First-principles data

- substitutional Zn on an Hf site near the amorphous HfO2/amorphous InGaZn4O7 interface, 7-coordinated site (all O) in amorphous HfO2, 1.7 Å away from interface 1: HSE06 (remark: one site in one model) net spin moment (charge state -1) 1 μB, length of the Zn atom's shortest bond, to O (charge state -1) 1.876 Å, intrinsic atomic orbital (IAO) charge of the Zn atom (charge state -1) 1.49 e, largest Hirshfeld spin of one atom, on O (charge state -1) 0.47 μB
- amorphous gallium zinc oxide with an atomic Ga:Zn ratio of 2:1, Ga atom (bonded to 5 O; to 4 O without the defect; 2.59 Å from the defect) at interstitial H (charge +1; as a hydroxyl; nearest metals Ga at 2.4 Å, Zn at 2.5 Å, Ga at 2.6 Å, Ga at 3.0 Å and Ga at 3.1 Å): HSE06 on r²SCAN geometries (remark: such values missed their lab check; a learned potential made the glass) quadrupole coupling C_Q of ⁷¹Ga -19.4 MHz